First-principles data

Compound  Symmetry  System  Method  Remark  Substitution energy [eV]
Sn4SbP2  R-3m  In substituting for Sn (6-fold site), 1 in 16  GGA-PBEsol  -  0.02
V3Co  Pm-3n  Ru substituting for Co, 1 in 8  HSE  -  -1.19
FePtPd2Ni4  Pmmm  substitutional Ga on the Ni site (Ga_{Ni}) (next to 4 Ni, 4 Pd and 4 Pt), 1 in 16  PET-OMat-S (machine-learned potential)  -  -1.24
Mg2RuH4  Cmcm  Sr substituting for Mg, 1 in 16  rev-vdW-DF2  doubtful: it includes the strain energy of another functional's geometry  0.07
Ni2SiO4  Fd-3m  Ag substituting for Ni, 1 in 8  HSE  -  4.73
La2Sn5  P2/m  Ba substituting for La (12-fold site), 1 in 8  PET-OMAD-S (machine-learned potential)  -  0.69
Zr6CN  P-31c  P substituting for N, 1 in 4  LDA  doubtful: it includes the strain energy of another functional's geometry  2.33
Co7Al  Fm-3m  substitutional Ir on the Co site (Ir_{Co}) (next to 12 Co), 1 in 28  HSE  doubtful: it includes the strain energy of another functional's geometry  -0.08
Ti3InN  Pm-3m  Y substituting for In, 1 in 8  MS0  doubtful: it includes the strain energy of another functional's geometry  2.03
Cu2CdGeS3Te  Cm  Mn substituting for Cu, 1 in 8  HSE  doubtful: it includes the strain energy of another functional's geometry  0.11
KAuC2  P4/mmm  substitutional Hg on the Au site (Hg_{Au}), 1 in 8  vdW-DF  doubtful: it includes the strain energy of another functional's geometry  1.63
V3SnO8  P2  substitutional Ta on the vanadium site (Ta_{V}) (site 2 of 3), 1 in 6  GGA-PBEsol  -  -1.49